compound & symmetry & case & functional & result \\
\hline
Cd$_{2}$Hg$_{4}$STe$_{5}$ & P3m1 & +1.5% [1$\bar{1}$00] uniaxial strain, lateral dimensions fixed & SOGGA & computed band gap 0.00 eV \\
LaAgZnAl$_{2}$ & Imm2 & - & PET-MAD-S 1.6 (machine-learned potential) & E$_{form}$ -0.44 eV/atom \\
Ba$_{2}$ScTaO$_{6}$ & P4/mmm & - & SOGGA & frequency of the lowest Γ-point optical mode (negative values denote imaginary frequencies) 79.16 cm-1; ⟨ε$_{∞}$⟩ 5.111; directionally averaged long-wavelength refractive index 2.261; Δn (n$_{e}$ − n$_{o}$) 0.021 \\
ordered ScAl$_{0.5}$Ga$_{0.5}$ & P4/mmm & - & SG4 & elastic stiffness constant C$_{13}$ 73.52 GPa; elastic stiffness constant C$_{33}$ 97.85 GPa; elastic stiffness constant C$_{44}$ 85.28 GPa; Voigt-Reuss-Hill Poisson ratio ν$_{VRH}$ 0.292; longitudinal sound speed in the polycrystalline material 5.656 km/s; S-wave velocity of the polycrystalline material 3.065 km/s \\